CuBiO2 (Immm) (-0.75% biaxial strain in the (010) plane) was studied in PET-MAD-S 1.6 (machine-learned potential), where its strain-induced change in total energy equals 1.028 meV/atom and its mean in-plane normal stress in the tension-positive convention equals -1.404 GPa.
Within PBE, Ta₂O₅ (Cmmm) (+3% uniaxial strain along [001]) is found to have a strain-induced change in total energy of 24.51 meV/atom and an axial stress under uniaxial loading (tensile positive) of 18.28 GPa.
ordered CuInSe₁.₅S₀.₅ (C2) (+0.8% uniaxial strain along [010]) was studied in WC, where its strain-induced change in total energy equals 0.155 meV/atom and its axial stress under uniaxial loading (tensile positive) equals 0.261 GPa.
KCrSe₂ (R-3m) (+1.5% biaxial strain in the (0001) plane, other dimensions held) was studied in MACE-MPA-0 (machine-learned potential), where its strain-induced change in total energy equals 3.637 meV/atom and its mean in-plane normal stress in the tension-positive convention equals 1.571 GPa.
Within PBEsol, SrNb₂O₆ (P4/mmm) (+0.75% biaxial strain in the (001) plane) is found to have a strain-induced change in total energy of 1.740 meV/atom and a mean in-plane normal stress in the tension-positive convention of 3.020 GPa.
Within bond-order (force field), ordered Cd₀.₅Zn₀.₅Te (P-4m2) (+2.4% biaxial strain in the (110) plane) is found to have a strain-induced change in total energy of 7.238 meV/atom and a mean in-plane normal stress in the tension-positive convention of 1.523 GPa.
rhombohedral Sb (+2.25% biaxial strain in the (0001) plane) was studied in WC, where its strain-induced change in total energy equals 9.155 meV/atom and its mean in-plane normal stress in the tension-positive convention equals 2.098 GPa.
BaSnF4 (P4/nmm) (+3% uniaxial strain along [110], other dimensions held) was studied in PBE+D3(BJ), where its strain-induced change in total energy equals 2.731 meV/atom and its axial stress under uniaxial loading (tensile positive) equals 1.631 GPa.
GeSi4 (R3m) (+1.12% shear strain between [11-20] and [1-100]) was studied in PET-OMat-S (machine-learned potential), where its strain-induced change in total energy equals 0.547 meV/atom and its shear stress τ equals 0.718 GPa.
Within PBEsol, Sr₃HfTiO₇ (I4mm) (-1.2% biaxial strain in the (001) plane) is found to have a strain-induced change in total energy of 4.250 meV/atom and a mean in-plane normal stress in the tension-positive convention of -4.074 GPa.
fcc Al (-1% biaxial strain in the (001) plane) was studied in r2SCAN (remark: doubtful), where its strain-induced change in total energy equals 2.256 meV/atom.
Li₂NiZrO₄ (C2/m) (-2.4% uniaxial strain along [010]) was studied in MACE-MPA-0 (machine-learned potential), where its strain-induced change in total energy equals 3.740 meV/atom and its axial stress under uniaxial loading (tensile positive) equals -4.874 GPa.
ScGeBi3Se7 (P3m1) (+1.8% shear strain between [0001] and [11-20]) was studied in r2SCAN+rVV10, where its strain-induced change in total energy equals 0.451 meV/atom and its shear stress τ equals 0.302 GPa.
ZrSi₃O₈ (P3) (+1.6% uniaxial strain along [0001], other dimensions held) was studied in PET-OMAD-S (machine-learned potential), where its strain-induced change in total energy equals 2.186 meV/atom and its axial stress under uniaxial loading (tensile positive) equals 2.364 GPa.
Within SevenNet-l3i5 (machine-learned potential), In2GaAlO6 (Cm) (-1.2% biaxial strain in the (100) plane) is found to have a strain-induced change in total energy of 1.923 meV/atom and a mean in-plane normal stress in the tension-positive convention of -2.106 GPa.
Within PET-OMat-S+D3(BJ) (machine-learned potential), Li₄TiO₄ (Cmcm) (-0.5% uniaxial strain along [001]) is found to have a strain-induced change in total energy of 0.086 meV/atom and an axial stress under uniaxial loading (tensile positive) of -0.593 GPa.
Ni₃SnPbS₂ (R-3m) (+3% biaxial strain in the (0001) plane) was studied in PET-MAD-S 1.6 (machine-learned potential), where its strain-induced change in total energy equals 7.477 meV/atom and its mean in-plane normal stress in the tension-positive convention equals 2.307 GPa.
Within Stillinger-Weber (force field), 18R-ZnS (+1% uniaxial strain along [0001], other dimensions held) is found to have a strain-induced change in total energy of 0.609 meV/atom and an axial stress under uniaxial loading (tensile positive) of 0.992 GPa.
Within r2SCAN+rVV10, ordered PbZr₀.₅Ti₀.₅O₃ (P4mm) (-1.2% biaxial strain in the (001) plane) is found to have a strain-induced change in total energy of 2.153 meV/atom and a mean in-plane normal stress in the tension-positive convention of -2.035 GPa.
Within PET-MAD-S 1.6 (machine-learned potential), a sheet of ordered InSe₀.₅S₀.₅ (-1.2% biaxial strain in its plane) is found to have a strain-induced change in total energy of 2.464 meV/atom and an average in-plane stress (tensile positive) of -1.004 N/m.
A sheet of HfZrS2Se2 (+3% biaxial strain in its plane) was studied in PBE, where its strain-induced change in total energy equals 17.90 meV/atom and its average in-plane stress (tensile positive) equals 2.290 N/m.
ordered Si₀.₅Ge₀.₂₅Sn₀.₂₅ (P-4m2) (+1.5% biaxial strain in the (001) plane) was studied in PBE, where its strain-induced change in total energy equals 3.774 meV/atom and its mean in-plane normal stress in the tension-positive convention equals 1.642 GPa.
Within SevenNet-0 (machine-learned potential), chalcopyrite CuInSe₂ (I-42d) (+0.75% biaxial strain in the (001) plane) is found to have a strain-induced change in total energy of 0.383 meV/atom and a mean in-plane normal stress in the tension-positive convention of 0.314 GPa.
ordered Sn₀.₁₂₅Si₀.₃₇₅Ge₀.₅ (I-42m) (+2.4% shear strain between [001] and [110]) was studied in PBEsol, where its strain-induced change in total energy equals 2.474 meV/atom and its shear stress τ equals 1.447 GPa.
Cd₃Br₄Cl₂ (P-1) (-1.2% biaxial strain in the (100) plane) was studied in MACE-MPA-0+D3(BJ) (machine-learned potential), where its strain-induced change in total energy equals 1.460 meV/atom and its mean in-plane normal stress in the tension-positive convention equals -0.723 GPa.
WTi₃Si₄ (Pmm2) (-1.5% uniaxial strain along [001], other dimensions held) was studied in PET-MAD-S 1.6 (machine-learned potential), where its strain-induced change in total energy equals 1.986 meV/atom and its axial stress under uniaxial loading (tensile positive) equals -2.725 GPa.
Within rigid-ion Morse (force field), Ba2ZrTiO6 (P4/mmm) (+1.2% uniaxial strain along [100]) is found to have a strain-induced change in total energy of 1.585 meV/atom and an axial stress under uniaxial loading (tensile positive) of 3.048 GPa.
Within PBEsol, TiO₂(B) (C2/m) (+3% biaxial strain in the (001) plane) is found to have a strain-induced change in total energy of 21.82 meV/atom and a mean in-plane normal stress in the tension-positive convention of 9.477 GPa.
Within PET-OMat-S (machine-learned potential), LiMnVF₆ (P4₂nm) (-0.75% biaxial strain in the (110) plane) is found to have a strain-induced change in total energy of 0.648 meV/atom and a mean in-plane normal stress in the tension-positive convention of -1.163 GPa.
Fe₆Co₅Ni (Pmmm) (+4.5% shear strain between [010] and [100]) was studied in MEAM (force field), where its strain-induced change in total energy equals 11.36 meV/atom and its shear stress τ equals 6.942 GPa.
KLaZr2O6 (I-42m) (+3% biaxial strain in the (100) plane) was studied in MACE-MPA-0 (machine-learned potential), where its strain-induced change in total energy equals 20.17 meV/atom and its mean in-plane normal stress in the tension-positive convention equals 7.129 GPa.
TiMo₇ (C2/m) (-1% uniaxial strain along [001]) was studied in PET-OMAD-S (machine-learned potential), where its strain-induced change in total energy equals 0.818 meV/atom and its axial stress under uniaxial loading (tensile positive) equals -1.835 GPa.